{"compound": "tetragonal intermetallic AlAg", "space_group": "P4/mmm, No. 123", "method": "r2SCAN", "remark": "doubtful: it includes the strain energy of another functional's geometry", "alloy formation energy referenced to the Fm-3m phases of aluminum and silver [meV/atom]": 30.20}